Simulation summary

DFT (r2SCAN) predicts that a Zn atom (bonded to 5 O; 3.98 Å from the defect) at an O vacancy holding two H (charge 0; as two H on metals; the missing O was bonded to 2 In and 1 Ga; nearest metals In at 2.0 Å, Ga at 2.0 Å, In at 2.9 Å, Ga at 3.6 Å and Ga at 3.9 Å) in InGaZnO4 in the amorphous state (remark: such values missed their lab check; a learned potential made the glass; includes a lasting rearrangement of the glass) has a ⁶⁷Zn quadrupolar coupling constant C_Q of 22.2 MHz and an asymmetry η_Q of the quadrupole coupling tensor of 0.69.